Computed values

Q: What does ωB97M-V//ωB97X-D3(BJ) give for dissociative electron capture by SbO2(OH) in the gas phase giving SbO2 + OH⁻ (remark: not checked against measurements)?
A: The reaction threshold energy from thermochemistry at 0 K is 1.00 eV.

Task: estimate the LAK on r2SCAN geometries result for an O atom (bonded to 2 In and 1 Ga; 3.51 Å from the defect) at interstitial H (charge +1; as a hydroxyl; nearest metals Ga at 2.4 Å, In at 2.7 Å, Ga at 2.8 Å, Zn at 2.9 Å and Ga at 2.9 Å) in InGaZnO4 in a low-density amorphous state at 5.53 g/cm³ (remark: such values missed their lab check; a learned potential made the glass).
Answer: nuclear quadrupole coupling constant C_Q of ¹⁷O 4.20 MHz

Q: What does detailed balance with unit sticking on RPBE//rev-vdW-DF2 give for SiH3F_ads on tungsten (110) (remark: the same calculation in rev-vdW-DF2 missed its lab check on binding energies)?
A: The log10 of the thermal desorption rate constant k_des in s⁻¹ at 200 °C is -5.8, the log10 of the thermal desorption rate constant k_des in s⁻¹ at 300 °C is -1.9 and the log10 of the thermal desorption rate constant k_des in s⁻¹ at 400 °C is 0.8.

Q: What does r2SCAN+rVV10//rev-vdW-DF2 give for the reaction Ru(chd)(CO)3* → Ru(cyclo[CH2CHCHCHCHCH])(CO)3* + H* on Ru(0001) precovered with 7.5 CO per nm² (1.59 nm² cell, chd: 1,3-cyclohexadiene) (remark: this method puts whole depositions too far uphill)?
A: The ΔEr (each adsorbed species calculated separately) is 0.18 eV.

Q: What does PBEsol give for Hf0.5Zr0.5O2:La,F (Pbcn, La cation fraction 6.25%, F anion fraction 3.12%) (fully relaxed Hf15Zr15La2O62F2 supercell, one special quasi-random structure) (remark: not checked against measurements)?
A: The energy difference from the polar Pca2_1 phase, E − E(Pca2_1) is 74.6 meV per formula unit.

Q: What does ωB97M-V//r2SCAN+rVV10 give for B2H6 adsorbed on fluorinated wurtzite ZnO(10-10), with 11.9 F per nm² (coverage 0.75 per nm², reacted: 1 of its B on 1 O, 1 of its H on 1 Zn, rearranged, and in the adsorbate 1 B-H bond opened, and in the surface 1 Zn-O bond opened and 1 Zn-O bond formed) (remark: not checked against measurements; the surface is metastable, as it has a lower form; other products may be lower)?
A: The energy change on reactive adsorption of the gas-phase molecule (negative if exothermic) is -0.40 eV.

Task: estimate the PBEsol result for W on Si's site in TaSi2 (P6222) (remark: not checked against measurements).
Answer: formation energy relative to the most stable W site in the extreme Ta-rich limit, where a native defect has zero formation energy 0.00 eV, formation energy relative to the most stable W site in the extreme Si-rich limit, where a native defect has zero formation energy 6.10 eV and formation energy relative to the most stable W site, at the midpoint of the chemical potential range 2.99 eV

Q: What does ωB97M-V//ωB97X-D3(BJ) give for the gas-phase dissociation Cu(nacnac)(PH3) → Cu(PH3) + nacnac (nacnac: N,N'-dimethyl-2,4-pentanediiminato) (remark: not checked against measurements)?
A: The bond dissociation energy (BDE) at 0 K is 4.13 eV.

Q: What does r2SCAN on r2SCAN+rVV10 geometries give for an unsupported (011) nanosheet comprising 8 cationic layers of orthorhombic Pca21-ZrO2 (c as the polar axis, uptake of 1 H2O per surface in a 38 Å² cell) (remark: not checked against measurements; includes the effect of the field from its faces' net charge; it may have no barrier to the lower form; only metastable)?
A: The slab energy in excess of the bulk crystal and free H2O at 0 K, divided by the total area of both surfaces is 0.917 J m-2 and the total energy referenced to the bulk monoclinic (P21/c) crystal and isolated H2O molecules at T = 0 K is 320.7 meV per cation.

Q: What does rev-vdW-DF2 give for *CH2C → *CHC + *H on the Al/Rh-terminated RhAl(110) facet (remark: not checked against measurements)?
A: The ΔEr (each adsorbed species calculated separately) is -0.06 eV.

Task: estimate the LAK on r2SCAN geometries result for an O atom (bonded to 3 In and 1 Zn; 2.65 Å from the defect) at interstitial H (charge -1; as H on metal; nearest metals Ga at 1.6 Å, Zn at 2.0 Å, In at 2.7 Å, Zn at 3.0 Å and Zn at 3.3 Å) in amorphous multicomponent oxide with In, Ga and Zn cations in a mole ratio of 4:2:3 (remark: such values missed their lab check; a learned potential made the glass; usually not the lowest form at this charge).
Answer: nuclear quadrupole coupling constant C_Q of ¹⁷O 2.30 MHz

Task: estimate the LDA result for polar orthorhombic (Pca21) Hf0.5Zr0.5O2 with Ga on 12.5% of the cation sites and Ta on 12.5% of the cation sites (stress-free, one quasi-random Hf12Zr12Ga4Ta4O64 cell) (remark: not checked against measurements).
Answer: ⟨ε∞⟩ 5.38

Task: estimate the r2SCAN with HSE06 band edges result for cobalt at an interstitial site in monoclinic hafnium(IV) oxide (P21/c) (Δμi = 0 for all elements, relative to the elemental phases) (remark: a lower state may be missing; not checked against measurements).
Answer: midgap formation energy 2.23 eV and equilibrium charge state for a mid-gap Fermi level 2 e

Task: estimate the RPBE on r2SCAN geometries result for Au substituting for Ti in amorphous Ti42C17N41 (site-averaged) (remark: not checked against measurements; a learned potential made the glass; some hops differ from the host atom's; some hops don't start from their lowest state; only 2 sites gave a value; sites were chosen for an easy hop of the host's atom).
Answer: relative activation energy for vacancy hopping vs Ti (barrier difference less binding) -1.56 eV

Task: estimate the r2SCAN-D4//PBE0-D3(BJ) result for the gas-phase reaction Ga(NEt2)3 → GaH(NEt2)2 + EtN=CHMe (remark: not checked against measurements).
Answer: single-step enthalpy barrier at 298 K 147.7 kJ mol⁻¹

Task: estimate the scalar-relativistic ωB97M-V result for a pair of neutral Pt and Hg atoms in vacuum (spin-polarized (unrestricted), lowest state found) (remark: unlike r2SCAN's).
Answer: net unpaired electron count at an internuclear distance of 0.45 Å 2

Task: estimate the RPBE//rev-vdW-DF2 result for the reaction Pt(CH3)2(Cp)* → Pt(CH3)2* + (Cp)* on Si-terminated PtSi(011) (axes b < a < c) (remark: the barrier may be far too high, as the path may not begin at the reactant's lowest pose).
Answer: intrinsic activation energy of the surface step, from the adsorbed reactant 0.09 eV

Task: estimate the r2SCAN with HSE06 band edges result for phosphorus-site boron in zinc-blende aluminum monophosphide.
Answer: ε(0/-) − Ev 0.78 eV, Ec − ε(0/-) 1.50 eV, ε(-/2-) − Ev 1.46 eV and Ec − ε(-/2-) 0.82 eV

Task: estimate the PBE0-D3(BJ)//ωB97X-D3(BJ) result for the ionizing electron–MoBr2(CO)2 collision producing MoBr2(CO) + CO⁺ + 2e in the gas phase (remark: not checked against measurements).
Answer: reaction threshold energy from thermochemistry at 0 K 15.91 eV

Task: estimate the HSE06 result for interstitial Co in α-Al2O3 (R-3c) (net spin 1 μB at charge 0 and 0 μB at charge -1) (remark: one charge is never the lowest (negative U); a lower electronic state was found; one vibration describes it poorly; such barriers missed their lab check, and real ones can be far lower).
Answer: ΔEb for electron capture, q = 0 (classical, from potential energy curves along the configuration coordinate) 0.43 eV and nonradiative electron capture barrier in the Marcus approximation, charge state 0 before capture 0.15 eV

Task: estimate the HSE06 result for gallium-site magnesium in monoclinic gallium sesquioxide (charge state 0, total spin 1/2, Ga site with CN = 6 (avg. Ga–O 2.00 Å), point group ≈ C1).
Answer: N↑ − N↓ summed over all Ga atoms -0.02 electrons, N↑ − N↓ summed over all Mg atoms 0.00 electrons and N↑ − N↓ summed over all O atoms 1.02 electrons

Q: What does LAK + Boltzmann transport with a constant mean free path give for Cu3P (tricopper phosphide) (P-3m1) (r2SCAN-relaxed structure) (remark: the same calculation in r2SCAN missed its lab check; the lattice has imaginary phonons at 295 K in one or more functionals)?
A: The apparent carrier concentration from the magnitude of the mean Hall coefficient at 295 K is 3.67 ×10²² cm⁻³ and the Hall mobility at 295 K normalized to a 1 nm mean free path is 1.19 cm²/Vs.

Q: What does B3LYP-D4/C-PCM give for the aqueous cleavage of the Hf-O bond of HfF3-OSi(OH)3 (a cluster model of a silicate of Hf) by acid hydrolysis with H3O⁺ (extra explicit H2O: 3, etchant: 1 mol/L, reaction type: hydrolysis) (remark: this method missed its lab check; the metal has fewer neighbors than in many solids, so may react far more easily than its film; the metal may hold too few waters; ωB97M-V's barriers on metals are below measured ones; forms with a further bridge, which can be much lower, were left out)?
A: The G(top) − G(bottom) at 25 °C for the two points that set the ωB97M-V barrier is 43.6 kJ mol⁻¹.

Q: What does r2SCAN give for wurtzite GaN with 12.5% Sc on the cation sublattice (0 GPa, Ga42Sc6N48 quasirandom supercell, single configuration, one polar domain) (remark: the same calculation in r2SCAN+rVV10 missed its lab check)?
A: The piezoelectric tensor component d33 is 4.4 pm/V, the piezoelectric tensor component d31 is -2.0 pm/V, the piezoelectric tensor component d15 is -3.1 pm/V and the d33,f piezo coefficient of a clamped thin film (c-axis direction) is 3.08 pm/V.